{"compound": "copper", "space_group": "Fm-3m", "system": "one oxygen atom captured by a single vacancy, vacancies in equilibrium, under 1 bar of O2, if no compound forms", "method": "r2SCAN+rVV10 on rescaled r2SCAN geometries", "remark": "not checked against measurements", "base-10 logarithm of the solid solubility of oxygen at 100 °C in atoms per matrix atom": -7.7, "base-10 logarithm of the solid solubility of oxygen at 400 °C in atoms per matrix atom": -5.7, "base-10 logarithm of the solid solubility of oxygen at 800 °C in atoms per matrix atom": -4.8}
{"compound": "h-BN on monolayer WSe2", "system": "mean line of the regular W atoms inside the monolayer WSe2 in a stack", "method": "HSE06 ΔSCF on HSE06+D3(BJ) geometries", "remark": "one small model of the interface", "core-level W 4f7/2 binding energy (from the valence band maximum of monolayer WSe2, calibrated to one measured line) [eV]": 31.71}
{"compound": "gaseous Ir(Me-amd)(C2H4)⁻", "system": "anion of: (N,N'-dimethylacetamidinato)(ethylene)iridium", "method": "ωB97M-V//ωB97X-D3(BJ)", "spin multiplicity of the lowest electronic state": 2}
{"compound": "charge-compensated Gd-doped tetragonal Hf0.5Zr0.5O2 (P42/nmc) with Gd on 6.25% of cation sites and vacancies on 1.56% of O sites", "system": "clamped to the polar phase's (001) plane at +3% biaxial strain, in its own lowest orientation, one quasi-random Hf15Zr15Gd2O63 cell", "method": "DFT-r2SCAN", "remark": "not checked against measurements; the tetragonal cell is distorted, and is tetragonal only on average", "⟨ε∞⟩": 4.74}
{"compound": "H2O impurity (one molecule, intact or as two OH) in amorphous 3:1:1 In-Ga-Zn oxide", "system": "at a site beside a void where it rests at charge 0 as two hydroxyls, with O bonded to In at 2.20 Å, In at 2.21 Å, In at 2.42 Å, and O bonded to Ga at 1.88 Å, In at 2.16 Å", "method": "DFT-HSE06", "remark": "a learned potential made the glass; not checked against measurements, and a related check on crystals missed; one site in one model", "total energy of the two-hydroxyl configuration minus that of the molecular configuration [eV]": -0.94}
{"compound": "Lu3Ni7B2", "space_group": "P63/mmc", "system": "r2SCAN structure", "method": "DFT-HSE06", "mean Fermi velocity vF [×10⁵ m/s]": 4.29}
{"compound": "pair of neutral Si and I atoms in vacuum", "system": "lowest electronic state found, head-on collision, by centre-of-mass energy", "method": "scalar-relativistic MP2", "remark": "not checked against measurements", "minimum internuclear distance at a collision energy of 1 eV [angstrom]": 1.864, "minimum internuclear distance at a collision energy of 3 eV [angstrom]": 1.787, "minimum internuclear distance at a collision energy of 10 eV [angstrom]": 1.622, "minimum internuclear distance at a collision energy of 30 eV [angstrom]": 1.392, "minimum internuclear distance at a collision energy of 100 eV [angstrom]": 1.076, "minimum internuclear distance at a collision energy of 300 eV [angstrom]": 0.809}
{"compound": "fluorinated monoclinic ZrO2(-111), with 18.0 F per nm²", "method": "r2SCAN ΔSCF on r2SCAN+rVV10 geometries", "remark": "its lab check passed, but had no case like this; the surface is metastable, as it has a lower form; its calibration, in a metal, may not carry over", "zirconium 3d5/2 ionisation energy (interior line, approx. 5 Å below the surface, relative to vacuum, calibrated against a single measured line) [eV]": 188.98}
{"compound": "the second intermediate in the aqueous cleavage of the Si-N bond of Si(NH2)2F-NHSiH3 (a cluster model of silicon nitride) by H2PO4⁻", "system": "3 further explicit waters, etchant at 1 mol/L, associative path; at this point: adduct", "method": "B3LYP-D4/C-PCM", "length of the Si–N bond to the leaving group [angstrom]": 1.964, "length of the new Si-O bond [angstrom]": 1.655, "angle θ between the newly formed bond and the bond to the leaving group (LG) [°]": 91}
{"compound": "ZnTe", "space_group": "F-43m", "system": "Mg on Zn's site at the coherent twin boundary on (111), a rotation twin, charge 0", "method": "PBEsol on r2SCAN geometries", "remark": "not checked against measurements", "segregation energy at the site closest to the fault plane (negative = bound) [eV]": -0.014}
{"compound": "a-In–Ga–Zn–O with cation ratio In:Ga:Zn = 5:1:6", "system": "O atom (bonded to 3 In and 1 Zn at 2.06 to 2.23 Å), defect-free, quenched sample 1", "method": "r2SCAN with semicore states", "remark": "such values missed their lab check; a learned potential made the glass", "C_Q(¹⁷O) [MHz]": 2.34}
{"compound": "gas-phase ion-pair formation e⁻ + acac → CH3C(O)CHCO⁻ + CH3⁺ + e⁻", "system": "parent molecule: the neutral radical of the acetylacetonato ligand", "method": "PBE0-D3(BJ)//ωB97X-D3(BJ)", "remark": "not checked against measurements", "minimum energy thermochemically required for the reaction at 0 K [eV]": 10.45}
{"compound": "corundum (aluminium oxide)", "system": "H in an interstitial position (H_i), net spin 0 μB at charge +1 and 1 μB at charge 0", "method": "DFT-r2SCAN", "remark": "one charge is never the lowest (negative U)", "generalised configuration coordinate offset ΔQ between the +1 and 0 charge states [amu^½ Å]": 2.19, "largest single-atom relaxation between charge states +1 and 0 [angstrom]": 1.00}
{"compound": "reaction Ti(CH3)(Cp)* → Ti(Cp)* + CH3* on Si-terminated C54-TiSi2(111)", "method": "rev-vdW-DF2", "TS Ti···C distance (bond cleavage) [angstrom]": 2.35, "TS imaginary mode frequency with a frozen slab (absolute value) [cm-1]": 120, "net QTAIM charge on the adsorbate in the transition state [e]": 0.38, "ΔE_ZPE‡ for the forward reaction [eV]": -0.02}
{"compound": "CH2OH(ads) → CHOH(ads) + H(ads) on ε-TaN(10-11) (N termination)", "method": "RPBE//rev-vdW-DF2", "forward activation barrier from the adsorbed reactant [eV]": 0.84}
{"compound": "Ti-substituted HfO2 with the tetragonal P42/nmc structure and an Ti cation fraction of 12.5%", "system": "clamped to the polar phase's (001) plane at 0% biaxial strain, in its own lowest orientation, one quasi-random Hf28Ti4O64 cell", "method": "r2SCAN+rVV10", "remark": "the tetragonal cell is distorted, and is tetragonal only on average", "average Bader charge of Ti [e]": 2.34, "average Bader charge of Hf [e]": 2.73, "average Bader charge of O [e]": -1.34}